{"compound": "InGa3P2Sb2", "space_group": "P-4m2", "system": "Si substituting for Ga (next to 4 Sb), 1 in 12", "method": "GGA-PBEsol", "theoretical HOMO-LUMO energy gap ΔEHL [eV]": 0.000}
{"compound": "BaPtTe", "space_group": "#194", "system": "Cu incorporated on the Pt sublattice, 1/8 substitution", "method": "HSE", "theoretical HOMO-LUMO energy gap ΔEHL [eV]": 0.000}
{"compound": "Ag2GeSiTe4", "space_group": "Fmm2", "system": "Au substituting for Ge, 1 in 4", "method": "r²SCAN+D3(BJ)", "theoretical HOMO-LUMO energy gap ΔEHL [eV]": 0.000}
{"compound": "Ge7C", "space_group": "#44", "system": "Mn incorporated on the Ge sublattice (site 5 of 7), 1/28 substitution", "method": "DFT-LDA", "theoretical HOMO-LUMO energy gap ΔEHL [eV]": 0.000}
{"compound": "InGa2BP4", "space_group": "R3m", "system": "Sn substituting for Ga (site 2 of 2), 1 in 8", "method": "HSE", "theoretical HOMO-LUMO energy gap ΔEHL [eV]": 0.000}
{"compound": "ZnIn2SnAs4", "space_group": "I-42m", "system": "Ge substituting for As, 1 in 16", "method": "r²SCAN", "theoretical HOMO-LUMO energy gap ΔEHL [eV]": 0.000}
{"compound": "Rb2SrSn2Se4", "space_group": "#12", "system": "I incorporated on the Se sublattice (7-fold site), 1/12 substitution", "method": "N12", "theoretical HOMO-LUMO energy gap ΔEHL [eV]": 0.031}
{"compound": "In2GaAs3", "space_group": "#6", "system": "S incorporated on the As sublattice (site 3 of 6), 1/12 substitution", "method": "r²SCAN", "theoretical HOMO-LUMO energy gap ΔEHL [eV]": 0.000}
{"compound": "YTiSi2O7", "space_group": "#5", "method": "HSE", "theoretical HOMO-LUMO energy gap ΔEHL [eV]": 3.268, "max. atomic spin moment ms [μ_B]": 0.781}
{"compound": "HfSn4S2Se8", "space_group": "#156", "system": "Fe incorporated on the Sn sublattice (site 2 of 4), 1/12 substitution", "method": "vdW-DF2", "remark": "doubtful: the moment doesn't fit the electron count, so bands are partly filled on this k-mesh", "theoretical HOMO-LUMO energy gap ΔEHL [eV]": 0.000}
{"compound": "MgNi4O8", "space_group": "#166", "method": "GGA-PBEsol", "remark": "not the ground state; doubtful: the moment doesn't fit the electron count, so bands are partly filled on this k-mesh", "theoretical HOMO-LUMO energy gap ΔEHL [eV]": 0.000}
{"compound": "NbAs2 (niobium diarsenide)", "space_group": "#12", "system": "Zr incorporated on the Nb sublattice, 1/16 substitution", "method": "HSE", "theoretical HOMO-LUMO energy gap ΔEHL [eV]": 0.000}
{"compound": "CuIn3P2S2", "space_group": "P-4m2", "system": "Cl substituting for S, 1 in 8", "method": "vdW-DF3-opt2", "theoretical HOMO-LUMO energy gap ΔEHL [eV]": 0.000}
{"compound": "Cd2HgZn2Te5", "space_group": "Cm", "system": "neutral Cd vacancy (site 2 of 2), 30-atom cell", "method": "HSE", "theoretical HOMO-LUMO energy gap ΔEHL [eV]": 0.000}
{"compound": "CsNa5Bi2", "space_group": "P3m1", "method": "AM05", "theoretical HOMO-LUMO energy gap ΔEHL [eV]": 0.000}
{"compound": "pyrite-type PdN2", "space_group": "Pa-3", "method": "HSE", "remark": "doubtful: the k-points may have missed a band edge, or a crossing of bands", "theoretical HOMO-LUMO energy gap ΔEHL [eV]": 0.169}
{"compound": "Cs2PbSbH", "space_group": "#11", "system": "Sn incorporated on the Sb sublattice, 1/8 substitution", "method": "GGA-PBEsol", "theoretical HOMO-LUMO energy gap ΔEHL [eV]": 0.127}
{"compound": "SnSb4Te7", "space_group": "#164", "method": "rVV10", "theoretical HOMO-LUMO energy gap ΔEHL [eV]": 0.037}
{"compound": "InGaSe2", "space_group": "#160", "system": "Cd incorporated on the Ga sublattice (site 1 of 2), 1/8 substitution", "method": "vdW-DF2", "theoretical HOMO-LUMO energy gap ΔEHL [eV]": 0.000}
{"compound": "AgAs2", "space_group": "#14", "system": "Cd incorporated on the Ag sublattice, 1/8 substitution", "method": "DFT-LDA", "theoretical HOMO-LUMO energy gap ΔEHL [eV]": 0.000}
{"compound": "In8P7Sb", "space_group": "#160", "system": "neutral In vacancy (site 7 of 8), periodic cell with 48 atoms", "method": "HSE", "theoretical HOMO-LUMO energy gap ΔEHL [eV]": 0.000}
{"compound": "Sn4GeSe10", "space_group": "#164", "system": "vanadium incorporated on the Sn sublattice (site 2 of 2), 1/12 substitution", "method": "HSE06+D3(BJ)", "theoretical HOMO-LUMO energy gap ΔEHL [eV]": 0.000}
{"compound": "Al2TeSe4", "space_group": "#87", "system": "P incorporated on the Se sublattice, 1/16 substitution", "method": "M08-HX", "theoretical HOMO-LUMO energy gap ΔEHL [eV]": 2.674, "total spin magnetic moment of the cell [μ_B]": 1, "max. atomic spin moment ms [μ_B]": 0.600}
{"compound": "Sr2SnO4 (strontium orthostannate)", "space_group": "#138", "system": "Te incorporated on the Sn sublattice, 1/4 substitution", "method": "DD-r²SCANH", "theoretical HOMO-LUMO energy gap ΔEHL [eV]": 3.059}